Computed values

crystal, system, functional, remark, result
amorphous form of Ga2O3, "H atom (no metal; nearest O at 2.38 and 2.60 Å) with the most spin in its sphere at interstitial H (charge 0; as unbonded H; nearest metals Ga at 2.6 Å, Ga at 2.9 Å, Ga at 2.9 Å, Ga at 2.9 Å and Ga at 3.0 Å)", HSE06 on r2SCAN geometries, a learned potential made the glass; the structure isn't a minimum in HSE06; this form is never the stable one in HSE06, l = 0 component of the spin population in the atom's PAW augmentation sphere 0.369 electrons
a-InGaZnO (In:Ga:Zn = 3:2:1), "Ga atom (neighbours O at 1.84, 1.87 and 1.87 Å; nearest metal Ga at 3.17 Å; 1.9 Å from the defect) with the most spin in its sphere at an O vacancy (charge +1; the missing O was bonded to 1 In, 1 Ga and 1 Zn; nearest metals Ga at 1.9 Å, Zn at 2.5 Å, In at 2.6 Å, In at 3.1 Å and Ga at 3.4 Å)", HSE06 on r2SCAN geometries, a learned potential made the glass; it may ionize in a larger cell; this form is never the stable one in HSE06, l = 0 component of the spin population in the atom's PAW augmentation sphere 0.134 electrons; atomic p spin population (PAW sphere) 0.115 electrons; d-projected spin population within the atomic PAW sphere 0.006 electrons